trigonal GST, under +5.4% shear between [11-20] and [0001] by PBE0@PBE (remark: doubtful: the k-points may have missed a band edge, or a crossing of bands) → computed band-gap energy 1.0 eV [expt.: unstrained Ge2Sb2Te5 (hexagonal, P-3m1): optical gap = 0.5 eV]
PtSSe, 2D sheet by PBEsol → computed band-gap energy 0.0 eV